{"formula": "CoPd3", "sg": "Pm-3m", "xc": "EAM (force field)", "aggregate compressional wave velocity V_P [km/s]": 5.051, "transverse acoustic velocity v_T in polycrystalline form [km/s]": 2.354, "θ_D from elastic constants [K]": 327.8}
{"formula": "Sb3AgSn", "sg": "No. 8", "xc": "PBEsol", "volume [Å³/atom]": 24.3}